DFT results

| compound | symmetry | case | functional | result |
|---|---|---|---|---|
| ScPb | I4_1/amd, #141 | neutral vacant Sc site (Va_Sc) | r²SCAN | total magnetic moment change ΔM upon vacancy formation 0.00 Bohr magnetons |
| Ba2CaSnTe4 | P2/m | - | r²SCAN | net magnetic moment μ 0.0 μB per atom |
| Lu3NbO7 | Cm | - | r²SCAN | E_f -3.6 eV/atom |
| Cs2BaSc9Hf6N18 | P-31m, #162 | - | r²SCAN | ρ_calc 7.53 g/cm3; cohesion energy 6.40 eV/atom; density of states at the Fermi level 0.09 per eV per atom |
| Sn3VMo3SbO16 | P2_1/m, #11 | - | r²SCAN | volume per atom 17 Å^3/atom |
| SrCaLaTaO6 | P2_1, #4 | (112)-oriented surface | r²SCAN | surface energy γ 1.3 J/m2 |
| K2Sn2O3 | P4_2/nnm, #134 | - | HSE | calculated minimum direct energy gap 1.79 eV; calculated SOC-corrected band gap 1.78 eV |
| Sc3AsTe | Pnma, #62 | - | GGA-PBEsol | calculated E_g 0.0 eV |
| Zr20Pd3Ge9 | P6_3/mcm, #193 | - | r²SCAN | modulus of rigidity 60 GPa; elastic modulus 155 GPa |
| Si3P4 | I-42m | (100) surface | r²SCAN | surface energy γ 1.0 J/m2 |
| In2(CN2)3 | Im-3, #204 | - | r²SCAN | net magnetic moment μ 0.0 μB per atom |
| Mg25Te2S23 | Immm, #71 | - | r²SCAN | ρ_calc 2.86 g/cm3; energy relative to competing phases 89 meV atom⁻¹; cohesion energy 3.84 eV/atom |
| CaPt2Al2 | I4/mmm, #139 | (001)-oriented surface | r²SCAN | surface energy γ 1.2 J/m2 |
| Zn2I3F | Cmc2_1, #36 | (021)-oriented surface | r²SCAN | surface energy γ 0.1 J/m2 |
| ScNbN2 | P6_3/mmc, #194 | - | r²SCAN | E_f -1.9 eV/atom |
| LiAgZnSiO4 | Pc, #7 | - | r²SCAN | ρ_calc 4.91 g/cm3; energy relative to competing phases 15 meV atom⁻¹; cohesion energy 4.76 eV/atom |
| Hf7Ta2HgGa2C6Bi2 | R-3m, #166 | - | r2SCAN+rVV10 | net magnetic moment μ 0.0 μB per atom |
| Y4Bi4AuRhSn6O28 | P2, #3 | - | r2SCANh | net magnetic moment μ 0.0 μB per atom |
| CoPd2 | I4/mmm, #139 | - | r²SCAN | volume per atom 14 Å^3/atom |
| TlVTeO6 | P-31c | - | r²SCAN | net magnetic moment μ 0.0 μB per atom |
| Zr15WO9N16 | R3, #146 | (11-20)-oriented surface | r²SCAN | surface energy γ 1.5 J/m2 |
| W12FeAl | Cmmm, #65 | - | r²SCAN | volume per atom 16 Å^3/atom |
| Na2BaMg(PO4)2 | P-3 | - | r²SCAN | E_f -2.8 eV/atom |
| ThRu2Si2 | I4/mmm, #139 | (001)-oriented surface | r²SCAN | surface energy γ 1.6 J/m2 |
| Hf2Sb | I4/mmm, #139 | - | r²SCAN | incompressibility 123 GPa |
| Li2MgSiS4 | Pnma, #62 | - | HSE | volume per atom 20 Å^3/atom |
| Mg2FeO3 | P-3m1, #164 | ion: H, by: interstitial, directions: 1 | a learned potential (on structures that it relaxed and DFT didn't) | MLIP migration barrier of interstitial H along the lowest-energy path 0.59 eV |
| Rb3AgMg4(PO4)4·4H2O | P1, #1 | - | r²SCAN | modulus of rigidity 27 GPa; elastic modulus 69 GPa |
| LiRuRhSn | F-43m | - | r2SCAN+rVV10 | net magnetic moment μ 0.0 μB per atom |
| EuSc4O6 | Cmcm, #63 | (010)-oriented surface | r²SCAN | electron work function 3.5 eV |
| Bi2Mn(TeO6)(SeO4)2 | P-31c, #163 | - | HSE | calculated minimum direct energy gap 3.44 eV; calculated SOC-corrected band gap 3.48 eV |
| Nb2O5 | I-4, #82 | (100)-oriented surface, on: cation | r²SCAN | adsorption energy E_ads of H2O on a surface metal or metalloid cation -1.01 eV; adsorption energy E_ads of NH3 on a surface metal or metalloid cation -1.20 eV; ΔΔE_ads(H2O − NH3) at a metal/metalloid ion site 0.19 eV |